According to DFT-PBE, Co2PtTiAl4 (Amm2, orthorhombic) has a N(E) within ~0.4 eV of EF of 0.678 states/eV per atom.